Simulation summary

the reaction Ru(CH3CH(CH2)CH3)Cl(CO)3* → Ru(CH3C(CH2)CH3)Cl(CO)3* + H* on Al/Ru-terminated RuAl(110) by rev-vdW-DF2 -> C-H separation at the saddle point for the dissociating bond 1.64 angstrom, absolute value of the transition-state imaginary frequency, frozen slab 868 cm⁻¹, net Bader charge of the adsorbate at the transition state -2.50 e, ZPE difference between transition state and initial state -0.19 eV
hydroxylated m-HfO2(-111) with 2.3 terminal and 2.3 bridging OH groups per nm², band of the Hf-O stretch of OH bonded to Hf (mixed with the torsion of OH bonded to Hf; one mode per cell) at the reacting site before the step O-H* + SiMe3Cl → O-SiMe3* + HCl, 1.3 nm² cell by r²SCAN+rVV10 -> portion of the band attributable to the stated motion 75 %